Task: estimate the r2SCAN result for the (100) surface of LaNiGeN [P4/nmm] (5.7 Å film).
Answer: calculated energy gap 0.00 eV

Task: estimate the r2SCAN result for the neutral v_Hg defect in mercury(II) molybdate (HgMoO4) [C2/c, No. 15] (24-atom cell).
Answer: average outward movement of the atoms coordinating the defect site 0.121 Å and max. displacement of host atoms 0.156 Å

Task: estimate the HSE06 result for the I_Cl defect in a sheet of SbSeCl (1 in 12) (remark: doubtful).
Answer: IP 6.25 eV

Q: What does HSE06 give for a (100)-oriented SrRuSi3 surface [I4mm, No. 107] (4.2 Å film) (remark: doubtful: it includes the strain energy of another functional's geometry)?
A: The surface energy σ is 1.16 J m⁻².

Q: What does MVS give for a (100) thin film of Pd8Ag (about 8 Å thick ({110} on the underlying cubic axes), with Au for the outermost Pd)?
A: The average DOS within approximately ±0.2 eV of the Fermi level is 0.890 states/eV per atom.

Task: estimate the PBEsol result for the (100) surface of LaSc2Rh9 [C2/m] (12.6 Å film).
Answer: ⟨dNN⟩ 2.611 Å, height difference between the highest and lowest nuclei in the film 10.86 Å and shortest interatomic contact 2.463 Å

Task: estimate the PBEsol result for the N_O defect (site 1 of 6) in CoI2O6 [P21, No. 4] (1 in 24).
Answer: total spin moment ms of the cell 13 μB and maximum atom-resolved spin moment 2.539 μB

Q: What does HSE06 give for the neutral S_i defect in Tl2Au4S3 [Pmmn, No. 59] (36-atom cell)?
A: The max. displacement of host atoms is 0.416 Å.

Task: estimate the PET-OMAD-S (machine-learned potential) result for the Pb_Sn defect (site 1 of 3) in ordered Sn0.3Ge0.6Si0.1 [Cm, No. 8] (1 in 9).
Answer: substitution energy E_sub 0.60 eV

Task: estimate the PET-OMat-S (machine-learned potential) result for W3MoSi8 [Cmmm].
Answer: K0 212 GPa

Q: What does PBEsol give for a (001)-oriented monoclinic cesium tin chloride surface (7.7 Å film)?
A: The surface energy σ is 0.06 J m⁻².

Task: estimate the sX-LDA result for the (001) face of potassium dichloroiodate (KICl2) [C2/c, No. 15] (4.3 Å film).
Answer: IP 6.97 eV